Relaxed structures from a DFT study of Zr at the coincidence interface of Cu(111) with Al-terminated wurtzite AlN(0001)

They can include metastable forms and reference structures, such as a clean host or a free molecule. Learned potentials proposed many of the starting structures, and made any amorphous part.

A periodic cell (Al36Cu90N36Zr), relaxed in r2SCAN with the first 31 atoms held:
163
Lattice="8.849 2.1896 0 -6.3207 6.5687 0 0 0 24.834" pbc="T T T"
Al -0.415 1.695 21.163
Al 2.532 2.424 21.188
Al 5.483 3.158 21.188
Al -2.521 3.887 21.188
Al 0.422 4.62 21.188
Al 3.372 5.347 21.188
Al -4.635 6.074 21.163
Al -1.684 6.802 21.188
Al 1.267 7.54 21.163
N 2.532 8.752 21.696
N -2.098 2.185 21.773
N 0.848 2.913 21.769
N 1.684 5.836 21.773
N 4.638 6.561 21.769
N -3.369 7.286 21.773
N -0.419 8.024 21.769
N 3.796 3.643 21.854
N -1.261 5.103 21.875
Cu 6.308 2.039 23.657
Cu -1.423 2.164 23.677
Cu 3.806 2.225 23.672
Cu 1.15 2.269 23.657
Cu 2.563 4.343 23.672
Cu 5.019 4.361 23.672
Cu 1.365 6.432 23.677
Cu 3.929 6.621 23.657
Cu -3.725 6.712 23.677
Cu 2.532 8.752 23.653
Cu -0.07 4.348 23.751
Cu -2.51 4.449 23.751
Cu -1.202 6.512 23.751
Cu -5.04 5.912 0.849
Cu -0.023 1.521 0.853
Cu 5.044 1.511 0.891
Cu 2.5 1.554 0.872
Cu -1.273 3.689 0.938
Cu 1.264 3.729 0.894
Cu 3.795 3.708 0.903
Cu 6.306 3.664 0.884
Cu -2.541 5.917 0.93
Cu 0.029 5.901 0.933
Cu 2.578 5.908 0.88
Cu 5.072 5.885 0.901
Cu 1.279 8.071 0.855
Cu 1.261 0.845 2.931
Cu 7.587 3.038 2.944
Cu 2.533 7.419 2.941
Cu -2.533 3.029 2.969
Cu 0.003 3.036 2.968
Cu 2.522 3.041 2.951
Cu 5.056 3.036 2.961
Cu -3.797 5.223 2.964
Cu -1.264 5.228 2.976
Cu 1.274 5.227 2.968
Cu 3.793 5.224 2.964
Cu -2.532 7.426 2.951
Cu 0.002 7.424 2.955
Cu -0.002 0.176 4.997
Cu -1.272 2.369 5.022
Cu 1.26 2.354 5.007
Cu 3.781 2.374 5.002
Cu 6.32 2.371 5.01
Cu 2.522 4.549 5.024
Cu -2.534 4.553 5.032
Cu -0.007 4.551 5.031
Cu 5.052 4.555 5.024
Cu -3.782 6.75 4.994
Cu -1.264 6.749 5.018
Cu 1.26 6.74 5.008
Cu 3.787 6.74 5.013
Cu 5.034 1.714 7.043
Cu -5.035 6.078 7.027
Cu 1.257 8.261 7.049
Cu -0.021 1.689 7.071
Cu 2.529 1.697 7.066
Cu -1.279 3.885 7.108
Cu 1.249 3.862 7.071
Cu 3.783 3.893 7.084
Cu 6.307 3.887 7.09
Cu -2.518 6.076 7.087
Cu -0.008 6.066 7.084
Cu 2.518 6.064 7.07
Cu 5.044 6.07 7.093
Cu 1.263 1.03 9.081
Cu 3.79 1.027 9.135
Cu -0.023 3.198 9.144
Cu 2.528 3.217 9.127
Cu 5.027 3.236 9.147
Cu 7.55 3.185 9.146
Cu -3.771 5.399 9.117
Cu 1.256 5.373 9.139
Cu -0.056 7.616 9.077
Cu 2.558 7.606 9.056
Cu -2.554 3.212 9.165
Cu -1.244 5.409 9.209
Cu 3.759 5.41 9.174
Cu 0.043 0.482 11.166
Cu -1.29 2.524 11.217
Cu 3.768 2.506 11.236
Cu 1.287 2.575 11.158
Cu -3.835 6.929 11.159
Cu 3.871 6.979 11.204
Cu 6.193 2.665 11.306
Cu 0.002 4.644 11.344
Cu -2.503 4.712 11.274
Cu 2.556 4.694 11.345
Cu 5.005 4.793 11.313
Zr 1.242 7.037 11.3
Cu -1.386 6.897 11.353
Al 0.815 2.825 13.613
Al 3.811 3.573 13.594
Al 6.731 4.297 13.596
Al -1.245 5.053 13.612
Al 4.636 6.484 13.598
Al -3.358 7.228 13.615
Al -0.464 7.963 13.598
Al 2.567 8.678 13.579
Al 1.726 5.609 13.697
N 1.273 7.398 14.101
N 2.524 2.364 14.249
N -2.518 3.826 14.244
N -0.434 1.601 14.255
N 5.483 3.084 14.278
N 0.398 4.498 14.321
N 3.421 5.251 14.317
N -4.617 6.004 14.262
N -1.689 6.74 14.288
Al 1.269 7.464 16.108
Al -0.423 1.638 16.155
Al 2.531 2.374 16.156
Al 5.483 3.104 16.166
Al -2.525 3.837 16.15
Al 0.412 4.542 16.197
Al 3.395 5.281 16.193
Al -4.624 6.02 16.158
Al -1.686 6.752 16.172
N 2.522 8.682 16.737
N 0.848 2.845 16.787
N 3.799 3.577 16.79
N 6.744 4.327 16.771
N -1.268 5.052 16.787
N 1.689 5.776 16.755
N 4.647 6.511 16.784
N -3.369 7.245 16.778
N -0.402 7.965 16.752
Al 0.85 2.878 18.681
Al 3.797 3.608 18.677
Al 6.745 4.349 18.67
Al -1.264 5.074 18.674
Al 1.687 5.803 18.667
Al 4.642 6.532 18.678
Al -3.366 7.264 18.674
Al -0.413 7.992 18.663
Al 2.528 8.717 18.654
N -0.42 1.667 19.259
N 2.538 2.4 19.294
N 5.481 3.13 19.284
N -2.521 3.863 19.294
N 0.421 4.589 19.284
N 3.373 5.312 19.283
N -4.632 6.049 19.259
N -1.678 6.778 19.286
N 1.266 7.504 19.261

A periodic cell (Al36Cu90N36Zr), relaxed in r2SCAN with the first 31 atoms held:
163
Lattice="8.849 2.1896 0 -6.3207 6.5687 0 0 0 24.834" pbc="T T T"
Al -0.415 1.695 21.163
Al 2.532 2.424 21.188
Al 5.483 3.158 21.188
Al -2.521 3.887 21.188
Al 0.422 4.62 21.188
Al 3.372 5.347 21.188
Al -4.635 6.074 21.163
Al -1.684 6.802 21.188
Al 1.267 7.54 21.163
N 2.532 8.752 21.696
N -2.098 2.185 21.773
N 0.848 2.913 21.769
N 1.684 5.836 21.773
N 4.638 6.561 21.769
N -3.369 7.286 21.773
N -0.419 8.024 21.769
N 3.796 3.643 21.854
N -1.261 5.103 21.875
Cu 6.308 2.039 23.657
Cu -1.423 2.164 23.677
Cu 3.806 2.225 23.672
Cu 1.15 2.269 23.657
Cu 2.563 4.343 23.672
Cu 5.019 4.361 23.672
Cu 1.365 6.432 23.677
Cu 3.929 6.621 23.657
Cu -3.725 6.712 23.677
Cu 2.532 8.752 23.653
Cu -0.07 4.348 23.751
Cu -2.51 4.449 23.751
Cu -1.202 6.512 23.751
Cu -0.035 1.476 0.849
Cu -5.056 5.874 0.849
Cu 2.484 1.508 0.87
Cu 5.031 1.468 0.888
Cu -1.286 3.645 0.937
Cu 6.294 3.623 0.878
Cu 1.254 3.685 0.896
Cu 3.777 3.667 0.893
Cu 5.06 5.843 0.894
Cu -2.554 5.874 0.93
Cu 0.015 5.857 0.931
Cu 2.563 5.862 0.876
Cu 1.263 8.027 0.85
Cu 1.235 0.761 2.934
Cu 2.499 2.943 2.944
Cu 5.019 2.959 2.94
Cu 7.557 2.955 2.934
Cu -2.55 7.342 2.95
Cu 2.502 7.333 2.93
Cu -2.558 2.947 2.967
Cu -0.022 2.95 2.964
Cu -3.82 5.139 2.953
Cu -1.29 5.144 2.978
Cu 1.244 5.141 2.961
Cu 3.766 5.141 2.952
Cu -0.028 7.339 2.954
Cu -0.046 0.054 4.978
Cu -1.31 2.247 5.017
Cu 1.221 2.231 5.011
Cu 3.753 2.243 5.009
Cu 6.254 2.263 4.973
Cu -2.572 4.437 5.033
Cu -0.043 4.43 5.036
Cu 2.481 4.401 4.983
Cu 5.005 4.442 5.013
Cu -3.809 6.629 4.979
Cu -1.297 6.624 5.037
Cu 1.215 6.615 4.997
Cu 3.747 6.618 4.99
Cu -5.076 5.928 6.996
Cu 2.465 5.856 7.008
Cu 1.159 8.125 6.99
Cu -0.066 1.516 7.069
Cu 2.487 1.534 7.062
Cu 4.993 1.542 7.083
Cu -1.329 3.728 7.101
Cu 1.2 3.696 7.076
Cu 3.735 3.712 7.063
Cu 6.239 3.746 7.063
Cu -2.561 5.918 7.099
Cu -0.044 5.915 7.125
Cu 4.98 5.926 7.09
Cu 1.219 0.915 9.107
Cu -0.093 3.002 9.138
Cu 2.493 3.037 9.132
Cu 4.981 2.998 9.146
Cu 7.435 3.094 9.112
Cu 3.777 5.137 9.147
Cu -2.625 3.051 9.16
Cu 1.162 5.102 9.174
Cu -3.787 5.22 9.155
Cu -1.32 5.19 9.226
Cu -2.629 7.403 9.168
Cu -0.185 7.367 9.183
Zr 2.433 7.392 9.179
Cu -0.089 0.262 11.228
Cu 1.201 2.349 11.173
Cu 6.252 2.334 11.211
Cu -1.344 2.36 11.201
Cu -3.915 6.681 11.2
Cu 3.709 2.305 11.276
Cu -2.634 4.499 11.34
Cu -0.079 4.509 11.326
Cu 2.447 4.522 11.27
Cu 4.984 4.497 11.301
Cu 3.726 6.661 11.328
Cu -1.394 6.694 11.37
Cu 1.094 6.715 11.373
Al 0.854 2.878 13.603
Al 3.818 3.617 13.58
Al -4.156 4.335 13.641
Al 6.752 4.334 13.603
Al -1.236 5.081 13.613
Al 1.719 5.768 13.635
Al -3.332 7.275 13.594
Al -0.4 7.974 13.598
Al 2.562 8.699 13.678
N 2.549 2.402 14.248
N -0.406 1.657 14.26
N 5.499 3.115 14.253
N -2.481 3.85 14.278
N 0.441 4.571 14.273
N 3.408 5.313 14.272
N -4.591 6.046 14.267
N -1.663 6.775 14.274
N 1.285 7.483 14.263
Al -0.406 1.674 16.166
Al 2.548 2.404 16.151
Al 5.495 3.131 16.154
Al -2.503 3.862 16.171
Al 0.438 4.586 16.169
Al 3.392 5.319 16.169
Al -4.607 6.054 16.172
Al -1.667 6.784 16.167
Al 1.277 7.503 16.171
N 0.864 2.886 16.775
N 3.811 3.617 16.772
N 6.756 4.348 16.777
N -1.245 5.082 16.781
N 1.704 5.801 16.777
N 4.657 6.537 16.777
N -3.35 7.276 16.778
N -0.406 8.001 16.777
N 2.546 8.725 16.762
Al 0.858 2.9 18.674
Al 3.804 3.629 18.666
Al 6.752 4.362 18.674
Al -1.252 5.091 18.672
Al 1.695 5.816 18.675
Al 4.648 6.547 18.676
Al -3.356 7.281 18.674
Al -0.413 8.012 18.675
Al 2.54 8.738 18.667
N -0.411 1.688 19.262
N 2.546 2.418 19.289
N 5.483 3.149 19.289
N -2.514 3.879 19.29
N 0.427 4.603 19.29
N 3.382 5.327 19.287
N -4.62 6.063 19.262
N -1.672 6.79 19.291
N 1.272 7.521 19.262

A periodic cell (Al36Cu90N36Zr), relaxed in r2SCAN with the first 31 atoms held:
163
Lattice="8.849 2.1896 0 -6.3207 6.5687 0 0 0 24.834" pbc="T T T"
Al -0.415 1.695 21.163
Al 2.532 2.424 21.188
Al 5.483 3.158 21.188
Al -2.521 3.887 21.188
Al 0.422 4.62 21.188
Al 3.372 5.347 21.188
Al -4.635 6.074 21.163
Al -1.684 6.802 21.188
Al 1.267 7.54 21.163
N 2.532 8.752 21.696
N -2.098 2.185 21.773
N 0.848 2.913 21.769
N 1.684 5.836 21.773
N 4.638 6.561 21.769
N -3.369 7.286 21.773
N -0.419 8.024 21.769
N 3.796 3.643 21.854
N -1.261 5.103 21.875
Cu 6.308 2.039 23.657
Cu -1.423 2.164 23.677
Cu 3.806 2.225 23.672
Cu 1.15 2.269 23.657
Cu 2.563 4.343 23.672
Cu 5.019 4.361 23.672
Cu 1.365 6.432 23.677
Cu 3.929 6.621 23.657
Cu -3.725 6.712 23.677
Cu 2.532 8.752 23.653
Cu -0.07 4.348 23.751
Cu -2.51 4.449 23.751
Cu -1.202 6.512 23.751
Cu 4.985 1.448 0.896
Cu -0.077 1.457 0.851
Cu 2.442 1.494 0.877
Cu -1.328 3.627 0.928
Cu 3.742 3.647 0.901
Cu 6.255 3.599 0.874
Cu 1.218 3.671 0.896
Cu -0.027 5.839 0.936
Cu 2.522 5.843 0.885
Cu 5.018 5.828 0.895
Cu -5.099 5.856 0.853
Cu -2.603 5.86 0.924
Cu 1.222 8.009 0.853
Cu 1.15 0.727 2.941
Cu -0.101 2.917 2.948
Cu 7.479 2.912 2.947
Cu 2.42 7.298 2.941
Cu -2.638 2.903 2.953
Cu 2.422 2.921 2.956
Cu 4.951 2.915 2.958
Cu -3.91 5.106 2.958
Cu -1.381 5.111 2.96
Cu 1.165 5.11 2.97
Cu 3.689 5.107 2.961
Cu -2.647 7.302 2.962
Cu -0.11 7.301 2.963
Cu -1.417 2.193 5
Cu 1.104 2.188 4.998
Cu 3.634 2.19 5.008
Cu 6.162 2.189 5.014
Cu 8.687 2.183 5.01
Cu -2.701 4.37 5.007
Cu -0.179 4.387 5
Cu 2.366 4.38 5.011
Cu 4.895 4.38 5.014
Cu -3.959 6.564 5.014
Cu -1.434 6.567 5.024
Cu 1.1 6.566 5.022
Cu 3.622 6.569 5.018
Cu 2.314 1.46 7.049
Cu 1.023 3.671 7.024
Cu 6.122 3.662 7.049
Cu -0.203 1.458 7.063
Cu 4.841 1.463 7.071
Cu -1.496 3.659 7.07
Cu 3.578 3.657 7.054
Cu -5.274 5.833 7.093
Cu -2.755 5.816 7.071
Cu -0.23 5.845 7.093
Cu 2.307 5.832 7.088
Cu 4.823 5.839 7.089
Cu 1.047 8.024 7.079
Cu 2.219 2.958 9.037
Cu 1.036 0.732 9.138
Cu -2.816 2.94 9.124
Cu -0.286 2.94 9.085
Cu 7.335 2.928 9.1
Cu 4.808 2.954 9.091
Cu 0.975 5.13 9.14
Cu -2.796 7.262 9.1
Cu 2.25 7.285 9.133
Cu -4.079 5.09 9.185
Cu -1.543 5.114 9.175
Cu 3.509 5.086 9.178
Cu -0.296 7.317 9.166
Cu -1.633 2.207 11.131
Cu 0.806 2.173 11.148
Cu 8.56 2.187 11.138
Cu 6.065 2.253 11.2
Zr 3.384 2.223 11.266
Cu -2.813 4.415 11.3
Cu -0.324 4.356 11.251
Cu 2.097 4.482 11.284
Cu 4.762 4.489 11.325
Cu 0.915 6.641 11.258
Cu 3.422 6.554 11.285
Cu -4.146 6.461 11.354
Cu -1.535 6.535 11.356
Al 0.944 2.909 13.534
Al -2.031 2.167 13.607
Al -4.151 4.37 13.598
Al -1.18 5.072 13.611
Al 1.761 5.822 13.594
Al -6.239 6.541 13.616
Al -0.374 7.997 13.607
Al 3.928 3.729 13.678
Al -3.274 7.182 13.676
N 2.67 2.402 14.14
N -0.324 1.694 14.227
N 1.321 7.526 14.247
N 5.58 3.142 14.296
N -2.463 3.87 14.256
N 0.511 4.586 14.25
N 3.434 5.381 14.307
N -4.579 6.045 14.307
N -1.587 6.758 14.31
Al -0.357 1.689 16.14
Al 2.605 2.413 16.117
Al 0.484 4.599 16.148
Al 5.55 3.144 16.18
Al -2.475 3.876 16.161
Al 3.423 5.355 16.188
Al -4.585 6.058 16.193
Al -1.615 6.784 16.19
Al 1.312 7.525 16.156
N 0.923 2.896 16.745
N -2.041 2.179 16.774
N 3.847 3.634 16.756
N -4.152 4.361 16.798
N -1.202 5.077 16.78
N 1.73 5.824 16.779
N -6.276 6.555 16.767
N -3.312 7.289 16.762
N -0.367 8.012 16.791
Al -2.07 2.183 18.672
Al 0.885 2.906 18.659
Al 3.824 3.636 18.661
Al -4.178 4.364 18.688
Al -1.229 5.091 18.671
Al 1.711 5.826 18.675
Al -6.293 6.559 18.668
Al -3.336 7.29 18.67
Al -0.39 8.018 18.682
N -0.386 1.7 19.26
N 2.567 2.425 19.285
N 5.503 3.159 19.283
N -2.492 3.885 19.295
N 0.449 4.605 19.287
N 3.398 5.332 19.285
N -4.602 6.073 19.26
N -1.654 6.792 19.286
N 1.291 7.528 19.268

A slab (Al36Cu90N36Zr), relaxed in r2SCAN with the first 31 atoms held:
163
Lattice="8.849 2.1896 0 -6.3207 6.5687 0 0 0 35.53" pbc="T T F"
Al -0.415 1.694 14.159
Al 2.531 2.423 14.184
Al 5.483 3.157 14.184
Al -2.521 3.886 14.184
Al 0.422 4.619 14.184
Al 3.371 5.346 14.184
Al -4.636 6.073 14.159
Al -1.685 6.801 14.184
Al 1.267 7.539 14.159
N 2.531 8.751 14.692
N -2.099 2.185 14.769
N 0.847 2.913 14.765
N 3.795 3.642 14.85
N 1.684 5.836 14.769
N 4.637 6.56 14.765
N -3.369 7.286 14.769
N -0.42 8.023 14.765
N -1.261 5.102 14.871
Cu 2.531 8.751 16.649
Cu 6.308 2.038 16.653
Cu -1.423 2.163 16.673
Cu 3.805 2.225 16.668
Cu 1.149 2.268 16.653
Cu -0.071 4.347 16.747
Cu 2.562 4.343 16.668
Cu -2.511 4.448 16.747
Cu 5.018 4.36 16.668
Cu 1.365 6.431 16.673
Cu -1.203 6.511 16.747
Cu 3.928 6.621 16.653
Cu -3.726 6.712 16.673
Al 0.844 2.91 6.504
Al 3.795 3.642 6.502
Al -1.262 5.102 6.501
Al 4.638 6.563 6.504
Al -0.418 8.021 6.504
Al 2.531 8.751 6.513
Al 6.746 4.372 6.877
Al 1.688 5.833 6.878
Al -3.369 7.29 6.875
N -0.398 1.691 7.237
N 2.526 2.446 7.229
N 5.466 3.141 7.23
N -2.531 3.906 7.23
N 0.409 4.6 7.229
N 3.394 5.339 7.229
N -4.647 6.059 7.237
N -1.663 6.799 7.229
N 1.261 7.555 7.236
Al -0.396 1.69 9.166
Al 2.526 2.448 9.157
Al 5.464 3.139 9.157
Al -2.532 3.908 9.156
Al 0.408 4.598 9.156
Al 3.396 5.338 9.157
Al -4.649 6.058 9.166
Al -1.66 6.799 9.156
Al 1.26 7.557 9.166
N 6.742 4.373 9.716
N 1.688 5.829 9.715
N -3.366 7.293 9.716
N 0.849 2.914 9.766
N 3.795 3.642 9.761
N -1.261 5.102 9.761
N 4.638 6.558 9.766
N -0.422 8.023 9.766
N 2.531 8.751 9.763
Al 0.849 2.914 11.678
Al 3.795 3.642 11.669
Al 6.743 4.375 11.658
Al -1.261 5.102 11.669
Al 1.686 5.829 11.658
Al 4.638 6.558 11.678
Al -3.365 7.291 11.658
Al -0.422 8.023 11.678
Al 2.531 8.751 11.676
N -0.423 1.702 12.238
N -4.625 6.076 12.238
N 1.264 7.528 12.237
N 2.539 2.424 12.262
N 5.478 3.163 12.262
N -2.521 3.887 12.264
N 0.421 4.618 12.264
N 3.369 5.339 12.262
N -1.684 6.8 12.264
Cu 5.039 1.442 18.731
Cu -0.022 1.452 18.685
Cu 2.499 1.489 18.714
Cu 3.795 3.64 18.736
Cu 6.306 3.592 18.711
Cu 1.269 3.661 18.731
Cu -5.043 5.85 18.686
Cu 2.578 5.836 18.713
Cu 5.076 5.816 18.731
Cu 1.278 7.998 18.686
Cu -1.273 3.616 18.766
Cu 0.028 5.831 18.767
Cu -2.538 5.85 18.766
Cu 1.258 0.716 20.78
Cu -2.531 2.892 20.805
Cu 0.004 2.901 20.802
Cu 2.526 2.908 20.803
Cu 5.053 2.902 20.802
Cu 7.585 2.901 20.78
Cu -3.795 5.091 20.797
Cu -1.263 5.092 20.813
Cu 1.273 5.096 20.809
Cu 3.794 5.093 20.802
Cu -2.535 7.291 20.806
Cu -0.001 7.289 20.798
Cu 2.531 7.285 20.779
Cu 2.522 8.737 22.844
Cu -1.267 2.167 22.859
Cu 1.262 2.169 22.86
Cu 3.789 2.169 22.867
Cu 6.316 2.173 22.858
Cu -2.532 4.355 22.863
Cu -0.002 4.358 22.876
Cu 2.525 4.359 22.869
Cu 5.05 4.357 22.866
Cu -1.269 6.548 22.866
Cu 3.788 6.548 22.852
Cu -3.801 6.55 22.852
Cu 1.258 6.55 22.858
Cu -0.007 1.441 24.918
Cu 2.519 1.44 24.922
Cu 5.05 1.439 24.928
Cu -1.271 3.628 24.936
Cu 1.257 3.629 24.938
Cu 3.785 3.629 24.934
Cu 6.313 3.63 24.927
Cu -5.067 5.819 24.907
Cu -2.536 5.816 24.921
Cu -0.009 5.817 24.937
Cu 2.518 5.818 24.923
Cu 5.049 5.82 24.923
Cu 1.256 8.007 24.918
Cu 1.252 0.698 26.968
Cu -2.538 2.895 26.985
Cu -0.012 2.905 27.02
Cu 2.516 2.894 26.989
Cu 5.048 2.893 26.994
Cu 7.577 2.884 26.971
Cu -3.809 5.088 26.969
Cu -1.264 5.077 27.021
Cu 1.242 5.075 27.023
Cu 3.789 5.09 26.974
Cu -2.547 7.276 26.972
Cu -0.009 7.271 26.986
Cu 2.523 7.275 26.969
Cu -1.302 2.088 29.029
Cu 1.31 2.105 29.03
Cu 6.293 2.144 29.043
Cu 3.772 2.187 29.043
Cu -2.618 4.329 29.031
Cu 5.071 4.347 29.044
Cu 2.595 4.366 29.034
Cu -3.793 6.513 29.026
Cu 3.752 6.547 29.03
Cu -6.312 6.563 29.026
Cu -1.325 6.603 29.032
Cu 1.273 6.62 29.032
Zr -0.011 4.351 29.46

A slab (Al36Cu90N36Zr), relaxed in r2SCAN with the first 31 atoms held:
163
Lattice="8.849 2.1896 0 -6.3207 6.5687 0 0 0 35.53" pbc="T T F"
Al -0.415 1.694 14.159
Al 2.531 2.423 14.184
Al 5.483 3.157 14.184
Al -2.521 3.886 14.184
Al 0.422 4.619 14.184
Al 3.371 5.346 14.184
Al -4.636 6.073 14.159
Al -1.685 6.801 14.184
Al 1.267 7.539 14.159
N 2.531 8.751 14.692
N -2.099 2.185 14.769
N 0.847 2.913 14.765
N 3.795 3.642 14.85
N 1.684 5.836 14.769
N 4.637 6.56 14.765
N -3.369 7.286 14.769
N -0.42 8.023 14.765
N -1.261 5.102 14.871
Cu 2.531 8.751 16.649
Cu 6.308 2.038 16.653
Cu -1.423 2.163 16.673
Cu 3.805 2.225 16.668
Cu 1.149 2.268 16.653
Cu -0.071 4.347 16.747
Cu 2.562 4.343 16.668
Cu -2.511 4.448 16.747
Cu 5.018 4.36 16.668
Cu 1.365 6.431 16.673
Cu -1.203 6.511 16.747
Cu 3.928 6.621 16.653
Cu -3.726 6.712 16.673
Al 0.844 2.911 6.504
Al 3.795 3.642 6.502
Al -1.262 5.102 6.501
Al 4.637 6.563 6.504
Al -0.417 8.021 6.504
Al 2.531 8.751 6.513
Al 6.747 4.372 6.876
Al 1.688 5.833 6.877
Al -3.369 7.29 6.874
N -0.398 1.691 7.237
N 2.526 2.446 7.229
N 5.466 3.142 7.229
N -2.531 3.906 7.23
N 0.409 4.601 7.23
N 3.394 5.34 7.23
N -4.647 6.06 7.237
N -1.663 6.799 7.229
N 1.261 7.555 7.237
Al -0.396 1.691 9.166
Al 2.526 2.448 9.156
Al 5.464 3.14 9.157
Al -2.532 3.908 9.156
Al 0.408 4.598 9.156
Al 3.396 5.339 9.157
Al -4.648 6.058 9.166
Al -1.66 6.8 9.156
Al 1.26 7.557 9.166
N 6.742 4.374 9.716
N 1.688 5.829 9.716
N -3.366 7.293 9.716
N 0.849 2.915 9.765
N 3.795 3.642 9.761
N -1.261 5.102 9.761
N 4.638 6.558 9.766
N -0.422 8.023 9.766
N 2.531 8.751 9.763
Al 0.849 2.914 11.678
Al 3.795 3.642 11.669
Al 6.743 4.376 11.658
Al -1.262 5.102 11.669
Al 1.686 5.829 11.659
Al 4.638 6.558 11.678
Al -3.365 7.291 11.658
Al -0.422 8.023 11.679
Al 2.531 8.752 11.677
N -0.423 1.702 12.238
N -4.625 6.076 12.238
N 1.264 7.528 12.237
N 2.539 2.424 12.262
N 5.478 3.163 12.262
N -2.521 3.887 12.264
N 0.421 4.618 12.264
N 3.369 5.339 12.262
N -1.684 6.801 12.264
Cu -0.02 1.448 18.686
Cu 5.039 1.442 18.733
Cu 2.498 1.488 18.715
Cu 3.794 3.638 18.739
Cu 6.307 3.591 18.712
Cu 1.27 3.661 18.731
Cu 2.578 5.834 18.71
Cu 5.079 5.817 18.727
Cu -5.045 5.852 18.684
Cu 1.278 7.998 18.686
Cu -1.274 3.616 18.766
Cu 0.027 5.83 18.767
Cu -2.539 5.85 18.768
Cu 1.26 0.713 20.784
Cu -2.53 2.891 20.806
Cu 0.005 2.898 20.797
Cu 2.528 2.906 20.804
Cu 5.054 2.899 20.805
Cu 7.584 2.897 20.782
Cu -3.802 5.093 20.792
Cu -1.263 5.092 20.812
Cu 1.275 5.095 20.807
Cu 3.802 5.095 20.796
Cu -2.534 7.29 20.81
Cu -0.001 7.288 20.802
Cu 2.529 7.279 20.774
Cu -2.546 4.364 22.848
Cu 2.521 8.724 22.833
Cu -1.266 2.167 22.858
Cu 1.26 2.167 22.859
Cu 3.787 2.169 22.877
Cu 6.316 2.171 22.866
Cu -0.002 4.355 22.865
Cu 2.538 4.362 22.854
Cu 5.057 4.356 22.871
Cu -1.27 6.548 22.873
Cu 1.257 6.543 22.861
Cu 3.785 6.548 22.856
Cu -3.803 6.554 22.861
Cu -0.008 1.413 24.91
Cu 2.51 1.448 24.945
Cu 5.05 1.439 24.936
Cu -1.291 3.641 24.913
Cu 1.278 3.637 24.917
Cu 3.801 3.633 24.933
Cu 6.328 3.632 24.943
Cu -5.065 5.813 24.918
Cu -2.549 5.828 24.925
Cu -0.01 5.805 24.941
Cu 2.525 5.822 24.923
Cu 5.043 5.822 24.924
Cu 1.254 7.993 24.92
Cu 1.328 0.648 27.007
Cu 7.547 2.814 27.006
Cu -2.621 2.862 27.007
Cu 2.605 2.91 27.012
Cu 5.072 2.885 27.003
Cu -3.79 5.054 26.99
Cu -1.328 5.15 27.006
Cu 3.75 5.09 26.993
Cu 1.267 5.175 27.007
Cu -2.539 7.3 27
Cu -0.029 7.26 26.999
Cu 2.539 7.299 26.989
Zr -0.007 2.893 27.232
Cu -0.006 0.011 29.042
Cu -2.509 4.337 29.043
Cu 2.488 4.341 29.044
Cu 3.784 6.546 29.033
Cu 3.797 2.158 29.068
Cu 6.299 2.16 29.068
Cu 5.019 4.349 29.051
Cu -3.779 6.524 29.053
Cu -1.272 6.56 29.066
Cu 1.264 6.575 29.052
Cu -1.32 2.143 29.355
Cu 1.3 2.135 29.356
Cu -0.005 4.41 29.351
